DFT results

At the r2SCAN level, LaPd (Cmcm) shows a line resistivity at 8 nm linewidth and 300 K (square cross-section, r2SCAN with any spin-orbit coupling correction) of 26.5 micro-ohm cm, a Drude momentum relaxation time of electrons at room temperature in r2SCAN, with any spin-orbit coupling correction included of 9.2 fs, an electrical resistivity due to phonon scattering at 77 K in the Ziman approximation, using r2SCAN with any correction for spin-orbit interaction of 5.05 micro-ohm cm, a bare plasma frequency from the r2SCAN functional, after any correction for spin-orbit effects of 4.84 eV, a d ln ρe-ph/dT at room temperature (r2SCAN, SOC-corrected where applicable) of 0.340 % per K and an electrical resistivity anisotropy ratio (max/min) of 1.76. At the r2SCAN level, N4Ti3Zr (Pm-3m) shows a line resistivity at 8 nm linewidth and 300 K (square cross-section, r2SCAN with any spin-orbit coupling correction) of 27.5 micro-ohm cm, a Drude momentum relaxation time of electrons at room temperature in r2SCAN, with any spin-orbit coupling correction included of 3.8 fs, an electrical resistivity due to phonon scattering at 77 K in the Ziman approximation, using r2SCAN with any correction for spin-orbit interaction of 2.31 micro-ohm cm, a bare plasma frequency from the r2SCAN functional, after any correction for spin-orbit effects of 7.57 eV, a d ln ρe-ph/dT at room temperature (r2SCAN, SOC-corrected where applicable) of 0.409 % per K and a resistivity anisotropy ρ_max/ρ_min (r2SCAN, with any spin-orbit correction) of 1.00. According to r2SCAN, N3ScTi2 (I4/mmm) has a line resistivity at 8 nm linewidth and 300 K (square cross-section, r2SCAN with any spin-orbit coupling correction) of 39.2 micro-ohm cm, a Drude momentum relaxation time of electrons at room temperature in r2SCAN, with any spin-orbit coupling correction included of 5.0 fs, an electrical resistivity due to phonon scattering at 77 K in the Ziman approximation, using r2SCAN with any correction for spin-orbit interaction of 2.77 micro-ohm cm, a bare plasma frequency from the r2SCAN functional, after any correction for spin-orbit effects of 5.77 eV, a d ln ρe-ph/dT at room temperature (r2SCAN, SOC-corrected where applicable) of 0.423 % per K and an electrical resistivity anisotropy ratio (max/min) of 1.02. According to r2SCAN, Nb2RuB2 (P4/mnc) has a line resistivity at 8 nm linewidth and 300 K (square cross-section, r2SCAN with any spin-orbit coupling correction) of 84.1 micro-ohm cm, a Drude momentum relaxation time of electrons at room temperature in r2SCAN, with any spin-orbit coupling correction included of 7.7 fs, an electrical resistivity due to phonon scattering at 77 K in the Ziman approximation, using r2SCAN with any correction for spin-orbit interaction of 7.21 micro-ohm cm, a bare plasma frequency from the r2SCAN functional, after any correction for spin-orbit effects of 3.12 eV, a temperature coefficient of the phonon-limited resistivity at room temperature of 0.400 % per K and a resistivity anisotropy ρ_max/ρ_min (r2SCAN, with any spin-orbit correction) of 1.03. According to r2SCAN, Al15La2Mg2 (R-3m) has a line resistivity at 8 nm linewidth and 300 K (square cross-section, r2SCAN with any spin-orbit coupling correction) of 27.3 micro-ohm cm, a Drude momentum relaxation time of electrons at room temperature in r2SCAN, with any spin-orbit coupling correction included of 8.4 fs, an electrical resistivity due to phonon scattering at 77 K in the Ziman approximation, using r2SCAN with any correction for spin-orbit interaction of 3.25 micro-ohm cm, a bare plasma frequency from the r2SCAN functional, after any correction for spin-orbit effects of 4.98 eV, a d ln ρe-ph/dT at room temperature (r2SCAN, SOC-corrected where applicable) of 0.377 % per K and a resistivity anisotropy ρ_max/ρ_min (r2SCAN, with any spin-orbit correction) of 1.69. At the r2SCAN level, Nb3Mo3Al2 (Pmm2) (spin-orbit: if heavy) shows a line resistivity at 8 nm linewidth and 300 K (square cross-section, r2SCAN with any spin-orbit coupling correction) of 109.9 micro-ohm cm. At the r2SCAN level, Li3MgZn (R3m) (spin-orbit: if heavy) shows a line resistivity at 8 nm linewidth and 300 K (square cross-section, r2SCAN with any spin-orbit coupling correction) of 26.6 micro-ohm cm. At the r2SCAN level, C3NSc8 (R-3m) shows a line resistivity at 8 nm linewidth and 300 K (square cross-section, r2SCAN with any spin-orbit coupling correction) of 42.1 micro-ohm cm, a Drude momentum relaxation time of electrons at room temperature in r2SCAN, with any spin-orbit coupling correction included of 31.1 fs, a Ziman resistivity ρe-ph at T = 77 K of 2.03 micro-ohm cm, a bare plasma frequency from the r2SCAN functional, after any correction for spin-orbit effects of 2.29 eV, a d ln ρe-ph/dT at room temperature (r2SCAN, SOC-corrected where applicable) of 0.448 % per K and a resistivity anisotropy ρ_max/ρ_min (r2SCAN, with any spin-orbit correction) of 5.28. At the r2SCAN level, BaRh2B2 (I4/mmm) shows a line resistivity at 8 nm linewidth and 300 K (square cross-section, r2SCAN with any spin-orbit coupling correction) of 38.1 micro-ohm cm, a Drude momentum relaxation time of electrons at room temperature in r2SCAN, with any spin-orbit coupling correction included of 20.0 fs, an electrical resistivity due to phonon scattering at 77 K in the Ziman approximation, using r2SCAN with any correction for spin-orbit interaction of 2.82 micro-ohm cm, a bare plasma frequency from the r2SCAN functional, after any correction for spin-orbit effects of 3.13 eV, a d ln ρe-ph/dT at room temperature (r2SCAN, SOC-corrected where applicable) of 0.428 % per K and an electrical resistivity anisotropy ratio (max/min) of 2.38. At the r2SCAN level, Sc2AsS (R-3m) shows a line resistivity at 8 nm linewidth and 300 K (square cross-section, r2SCAN with any spin-orbit coupling correction) of 37.0 micro-ohm cm, a Drude momentum relaxation time of electrons at room temperature in r2SCAN, with any spin-orbit coupling correction included of 11.0 fs, an electrical resistivity due to phonon scattering at 77 K in the Ziman approximation, using r2SCAN with any correction for spin-orbit interaction of 1.94 micro-ohm cm, a bare plasma frequency from the r2SCAN functional, after any correction for spin-orbit effects of 4.93 eV, a d ln ρe-ph/dT at room temperature (r2SCAN, SOC-corrected where applicable) of 0.384 % per K and a resistivity anisotropy ρ_max/ρ_min (r2SCAN, with any spin-orbit correction) of 1.11. According to r2SCAN, C2Nb2V (R3m) (spin-orbit: if heavy) has a line resistivity at 8 nm linewidth and 300 K (square cross-section, r2SCAN with any spin-orbit coupling correction) of 31.9 micro-ohm cm. At the r2SCAN level, Cu4Si2Zr3 (P-62m) shows a line resistivity at 8 nm linewidth and 300 K (square cross-section, r2SCAN with any spin-orbit coupling correction) of 94.9 micro-ohm cm, a Drude momentum relaxation time of electrons at room temperature in r2SCAN, with any spin-orbit coupling correction included of 13.7 fs, an electrical resistivity due to phonon scattering at 77 K in the Ziman approximation, using r2SCAN with any correction for spin-orbit interaction of 10.67 micro-ohm cm, a ħω_p (r²SCAN) of 2.15 eV, a d ln ρe-ph/dT at room temperature (r2SCAN, SOC-corrected where applicable) of 0.374 % per K and a resistivity anisotropy ρ_max/ρ_min (r2SCAN, with any spin-orbit correction) of 1.23. At the r2SCAN level, RuB2 (Pmmn) shows a line resistivity at 8 nm linewidth and 300 K (square cross-section, r2SCAN with any spin-orbit coupling correction) of 40.6 micro-ohm cm, a Drude momentum relaxation time of electrons at room temperature in r2SCAN, with any spin-orbit coupling correction included of 13.0 fs, an electrical resistivity due to phonon scattering at 77 K in the Ziman approximation, using r2SCAN with any correction for spin-orbit interaction of 2.83 micro-ohm cm, a bare plasma frequency from the r2SCAN functional, after any correction for spin-orbit effects of 3.65 eV, a d ln ρe-ph/dT at room temperature (r2SCAN, SOC-corrected where applicable) of 0.425 % per K and a resistivity anisotropy ρ_max/ρ_min (r2SCAN, with any spin-orbit correction) of 1.69. At the r2SCAN level, In11La4Ni6Sr (Cmmm) shows a line resistivity at 8 nm linewidth and 300 K (square cross-section, r2SCAN with any spin-orbit coupling correction) of 38.9 micro-ohm cm, a Drude scattering time τ at room temperature of 19.3 fs, an electrical resistivity due to phonon scattering at 77 K in the Ziman approximation, using r2SCAN with any correction for spin-orbit interaction of 9.63 micro-ohm cm, a ħω_p (r²SCAN) of 2.25 eV, a d ln ρe-ph/dT at room temperature (r2SCAN, SOC-corrected where applicable) of 0.348 % per K and a resistivity anisotropy ρ_max/ρ_min (r2SCAN, with any spin-orbit correction) of 4.77. According to r2SCAN, InLa2Pd2 (P4/mbm) has a line resistivity at 8 nm linewidth and 300 K (square cross-section, r2SCAN with any spin-orbit coupling correction) of 67.9 micro-ohm cm, a Drude momentum relaxation time of electrons at room temperature in r2SCAN, with any spin-orbit coupling correction included of 7.1 fs, an electrical resistivity due to phonon scattering at 77 K in the Ziman approximation, using r2SCAN with any correction for spin-orbit interaction of 12.33 micro-ohm cm, a bare plasma frequency from the r2SCAN functional, after any correction for spin-orbit effects of 3.48 eV, a d ln ρe-ph/dT at room temperature (r2SCAN, SOC-corrected where applicable) of 0.342 % per K and a resistivity anisotropy ρ_max/ρ_min (r2SCAN, with any spin-orbit correction) of 1.11. At the r2SCAN level, CuGa3Li4 (R3m) (spin-orbit: if heavy) shows a line resistivity at 8 nm linewidth and 300 K (square cross-section, r2SCAN with any spin-orbit coupling correction) of 21.5 micro-ohm cm. According to r2SCAN, AlB2-type TiB2 (P6/mmm) has a line resistivity at 8 nm linewidth and 300 K (square cross-section, r2SCAN with any spin-orbit coupling correction) of 30.1 micro-ohm cm, a Drude momentum relaxation time of electrons at room temperature in r2SCAN, with any spin-orbit coupling correction included of 51.6 fs, an electrical resistivity due to phonon scattering at 77 K in the Ziman approximation, using r2SCAN with any correction for spin-orbit interaction of 0.18 micro-ohm cm, a bare plasma frequency from the r2SCAN functional, after any correction for spin-orbit effects of 3.76 eV, a temperature coefficient of the phonon-limited resistivity at room temperature of 0.551 % per K and a resistivity anisotropy ρ_max/ρ_min (r2SCAN, with any spin-orbit correction) of 1.28. At the r2SCAN level, InSeY2 (Cmcm) shows a line resistivity at 8 nm linewidth and 300 K (square cross-section, r2SCAN with any spin-orbit coupling correction) of 46.9 micro-ohm cm, a Drude momentum relaxation time of electrons at room temperature in r2SCAN, with any spin-orbit coupling correction included of 11.2 fs, an electrical resistivity due to phonon scattering at 77 K in the Ziman approximation, using r2SCAN with any correction for spin-orbit interaction of 8.63 micro-ohm cm, a ħω_p (r²SCAN) of 3.07 eV, a d ln ρe-ph/dT at room temperature (r2SCAN, SOC-corrected where applicable) of 0.351 % per K and a resistivity anisotropy ρ_max/ρ_min (r2SCAN, with any spin-orbit correction) of 2.48. According to r2SCAN, Y3Ni2Ga7 (Cmmm) has a line resistivity at 8 nm linewidth and 300 K (square cross-section, r2SCAN with any spin-orbit coupling correction) of 33.3 micro-ohm cm, a Drude momentum relaxation time of electrons at room temperature in r2SCAN, with any spin-orbit coupling correction included of 8.4 fs, an electrical resistivity due to phonon scattering at 77 K in the Ziman approximation, using r2SCAN with any correction for spin-orbit interaction of 5.82 micro-ohm cm, a bare plasma frequency from the r2SCAN functional, after any correction for spin-orbit effects of 4.25 eV, a temperature coefficient of the phonon-limited resistivity at room temperature of 0.353 % per K and a resistivity anisotropy ρ_max/ρ_min (r2SCAN, with any spin-orbit correction) of 3.49. At the r2SCAN level, GeS2Y3 (P-3m1) shows a line resistivity at 8 nm linewidth and 300 K (square cross-section, r2SCAN with any spin-orbit coupling correction) of 64.3 micro-ohm cm, a Drude momentum relaxation time of electrons at room temperature in r2SCAN, with any spin-orbit coupling correction included of 9.2 fs, an electrical resistivity due to phonon scattering at 77 K in the Ziman approximation, using r2SCAN with any correction for spin-orbit interaction of 5.42 micro-ohm cm, a bare plasma frequency from the r2SCAN functional, after any correction for spin-orbit effects of 3.80 eV, a d ln ρe-ph/dT at room temperature (r2SCAN, SOC-corrected where applicable) of 0.367 % per K and an electrical resistivity anisotropy ratio (max/min) of 1.01. At the r2SCAN level, GaNTi2 (P63/mmc) shows a line resistivity at 8 nm linewidth and 300 K (square cross-section, r2SCAN with any spin-orbit coupling correction) of 34.5 micro-ohm cm, a Drude momentum relaxation time of electrons at room temperature in r2SCAN, with any spin-orbit coupling correction included of 15.7 fs, an electrical resistivity due to phonon scattering at 77 K in the Ziman approximation, using r2SCAN with any correction for spin-orbit interaction of 2.10 micro-ohm cm, a bare plasma frequency from the r2SCAN functional, after any correction for spin-orbit effects of 3.77 eV, a temperature coefficient of the phonon-limited resistivity at room temperature of 0.422 % per K and a resistivity anisotropy ρ_max/ρ_min (r2SCAN, with any spin-orbit correction) of 1.15. According to r2SCAN, Mo7Nb9 (P4/mmm) (spin-orbit: if heavy) has a line resistivity at 8 nm linewidth and 300 K (square cross-section, r2SCAN with any spin-orbit coupling correction) of 14.7 micro-ohm cm. At the r2SCAN level, As2La3S (Immm) shows a line resistivity at 8 nm linewidth and 300 K (square cross-section, r2SCAN with any spin-orbit coupling correction) of 42.9 micro-ohm cm, a Drude momentum relaxation time of electrons at room temperature in r2SCAN, with any spin-orbit coupling correction included of 16.7 fs, an electrical resistivity due to phonon scattering at 77 K in the Ziman approximation, using r2SCAN with any correction for spin-orbit interaction of 3.42 micro-ohm cm, a bare plasma frequency from the r2SCAN functional, after any correction for spin-orbit effects of 3.66 eV, a d ln ρe-ph/dT at room temperature (r2SCAN, SOC-corrected where applicable) of 0.360 % per K and a resistivity anisotropy ρ_max/ρ_min (r2SCAN, with any spin-orbit correction) of 1.05. At the r2SCAN level, N2ScTi2 (Immm) shows a line resistivity at 8 nm linewidth and 300 K (square cross-section, r2SCAN with any spin-orbit coupling correction) of 35.3 micro-ohm cm, a Drude momentum relaxation time of electrons at room temperature in r2SCAN, with any spin-orbit coupling correction included of 11.6 fs, an electrical resistivity due to phonon scattering at 77 K in the Ziman approximation, using r2SCAN with any correction for spin-orbit interaction of 1.37 micro-ohm cm, a bare plasma frequency from the r2SCAN functional, after any correction for spin-orbit effects of 3.98 eV, a d ln ρe-ph/dT at room temperature (r2SCAN, SOC-corrected where applicable) of 0.472 % per K and an electrical resistivity anisotropy ratio (max/min) of 1.36. According to r2SCAN, NiScSi (Pnma) has a line resistivity at 8 nm linewidth and 300 K (square cross-section, r2SCAN with any spin-orbit coupling correction) of 28.9 micro-ohm cm, a Drude momentum relaxation time of electrons at room temperature in r2SCAN, with any spin-orbit coupling correction included of 11.8 fs, an electrical resistivity due to phonon scattering at 77 K in the Ziman approximation, using r2SCAN with any correction for spin-orbit interaction of 4.62 micro-ohm cm, a bare plasma frequency from the r2SCAN functional, after any correction for spin-orbit effects of 3.41 eV, a temperature coefficient of the phonon-limited resistivity at room temperature of 0.378 % per K and a resistivity anisotropy ρ_max/ρ_min (r2SCAN, with any spin-orbit correction) of 3.36. According to r2SCAN, GaHo2Se (Cmcm) has a line resistivity at 8 nm linewidth and 300 K (square cross-section, r2SCAN with any spin-orbit coupling correction) of 40.6 micro-ohm cm, a Drude momentum relaxation time of electrons at room temperature in r2SCAN, with any spin-orbit coupling correction included of 12.6 fs, an electrical resistivity due to phonon scattering at 77 K in the Ziman approximation, using r2SCAN with any correction for spin-orbit interaction of 7.15 micro-ohm cm, a ħω_p (r²SCAN) of 3.20 eV, a d ln ρe-ph/dT at room temperature (r2SCAN, SOC-corrected where applicable) of 0.350 % per K and a resistivity anisotropy ρ_max/ρ_min (r2SCAN, with any spin-orbit correction) of 2.73. According to r2SCAN, LaPd4Y (Cmcm) has a line resistivity at 8 nm linewidth and 300 K (square cross-section, r2SCAN with any spin-orbit coupling correction) of 37.8 micro-ohm cm, a Drude momentum relaxation time of electrons at room temperature in r2SCAN, with any spin-orbit coupling correction included of 27.7 fs, an electrical resistivity due to phonon scattering at 77 K in the Ziman approximation, using r2SCAN with any correction for spin-orbit interaction of 4.00 micro-ohm cm, a bare plasma frequency from the r2SCAN functional, after any correction for spin-orbit effects of 2.94 eV, a temperature coefficient of the phonon-limited resistivity at room temperature of 0.348 % per K and a resistivity anisotropy ρ_max/ρ_min (r2SCAN, with any spin-orbit correction) of 1.61. At the r2SCAN level, RhTc (P-6m2) shows a line resistivity at 8 nm linewidth and 300 K (square cross-section, r2SCAN with any spin-orbit coupling correction) of 14.7 micro-ohm cm, a Drude momentum relaxation time of electrons at room temperature in r2SCAN, with any spin-orbit coupling correction included of 8.2 fs, an electrical resistivity due to phonon scattering at 77 K in the Ziman approximation, using r2SCAN with any correction for spin-orbit interaction of 1.19 micro-ohm cm, a bare plasma frequency from the r2SCAN functional, after any correction for spin-orbit effects of 7.79 eV, a d ln ρe-ph/dT at room temperature (r2SCAN, SOC-corrected where applicable) of 0.375 % per K and an electrical resistivity anisotropy ratio (max/min) of 1.13. According to r2SCAN, hexagonal vanadium diboride (spin-orbit: if heavy) has a line resistivity at 8 nm linewidth and 300 K (square cross-section, r2SCAN with any spin-orbit coupling correction) of 13.8 micro-ohm cm. According to r2SCAN, Nb3GaC2 (P63/mmc) has a line resistivity at 8 nm linewidth and 300 K (square cross-section, r2SCAN with any spin-orbit coupling correction) of 82.7 micro-ohm cm, a Drude momentum relaxation time of electrons at room temperature in r2SCAN, with any spin-orbit coupling correction included of 11.8 fs, an electrical resistivity due to phonon scattering at 77 K in the Ziman approximation, using r2SCAN with any correction for spin-orbit interaction of 6.23 micro-ohm cm, a bare plasma frequency from the r2SCAN functional, after any correction for spin-orbit effects of 2.55 eV, a d ln ρe-ph/dT at room temperature (r2SCAN, SOC-corrected where applicable) of 0.450 % per K and a resistivity anisotropy ρ_max/ρ_min (r2SCAN, with any spin-orbit correction) of 1.73. At the r2SCAN level, RbIn (R-3m) shows a line resistivity at 8 nm linewidth and 300 K (square cross-section, r2SCAN with any spin-orbit coupling correction) of 92.7 micro-ohm cm, a Drude momentum relaxation time of electrons at room temperature in r2SCAN, with any spin-orbit coupling correction included of 10.9 fs, an electrical resistivity due to phonon scattering at 77 K in the Ziman approximation, using r2SCAN with any correction for spin-orbit interaction of 17.67 micro-ohm cm, a bare plasma frequency from the r2SCAN functional, after any correction for spin-orbit effects of 2.43 eV, a d ln ρe-ph/dT at room temperature (r2SCAN, SOC-corrected where applicable) of 0.339 % per K and an electrical resistivity anisotropy ratio (max/min) of 1.81. According to r2SCAN, Al2CoY (Cmcm) has a line resistivity at 8 nm linewidth and 300 K (square cross-section, r2SCAN with any spin-orbit coupling correction) of 34.2 micro-ohm cm, a Drude momentum relaxation time of electrons at room temperature in r2SCAN, with any spin-orbit coupling correction included of 10.0 fs, an electrical resistivity due to phonon scattering at 77 K in the Ziman approximation, using r2SCAN with any correction for spin-orbit interaction of 4.88 micro-ohm cm, a bare plasma frequency from the r2SCAN functional, after any correction for spin-orbit effects of 3.69 eV, a d ln ρe-ph/dT at room temperature (r2SCAN, SOC-corrected where applicable) of 0.375 % per K and a resistivity anisotropy ρ_max/ρ_min (r2SCAN, with any spin-orbit correction) of 2.51.